Computed values

Crystal & Symmetry & System & Functional & E_vac − E_CBM [eV] \\
\hline
C15H16AgN3O3S & P-1 & (100) surface, ending in H (out of CH3S) over half a plane of H, C, half a plane of H, CH2S (out of CH3S) and C, from the bulk band edges & r2SCAN+rVV10 & 2.13 \\
CaSnO₂S (110) surface & P4mm, no. 99 & half a layer of O termination above CaSnS, from the bulk band edges & r2SCAN & 6.01 \\
Cs2PtCl4 & P4/mmm & (111) surface, ending in Cl over Cs2PtCl2, from the bulk band edges & r2SCAN+rVV10 & 3.48 \\
Ag₂HgGeTe₂S₂ (100) surface & C2, no. 5 & Ag termination above Te, from the bulk band edges & r2SCAN+rVV10 & 4.57 \\
Ca₃CrN₃ (001) surface & Cmcm, no. 63 & Ca₃CrN₃ termination above Ca₃CrN₃, from the bulk band edges & r2SCAN & 2.67 \\
EuCl₂ (100) surface & Pnma, no. 62 & Cl termination above Cl and 2 Eu, from the bulk band edges & HSE06 & 2.32 \\
Lu₂WO₆ (013) surface & P2/c, no. 13 & half a layer of O termination above O, from the bulk band edges & r2SCAN & 3.58 \\
Bi₄Nb₂O₁₁ (001) surface & P-1, no. 2 & half a layer of O termination above O, from the bulk band edges & HSE06 & 3.74 \\
Ba2WO5 & Pnma & (101) surface, ending in 2 O over Ba, from the bulk band edges & r2SCAN & 1.66 \\
Ga₃AlO₆ (10-11) surface & R-3, no. 148 & AlO termination above O, from the bulk band edges & r2SCAN & 3.21 \\
CdIn₄P₄S (01-120) surface & R3m, no. 160 & CdIn₄P₄S termination above CdIn₄P₄S, from the bulk band edges & r2SCAN+rVV10 & 4.40 \\
Ag₂Cr₂GeS₆ (010) surface & C2/m, no. 12 & GeS₂ termination above AgCr, from the bulk band edges & r2SCAN & 5.14 \\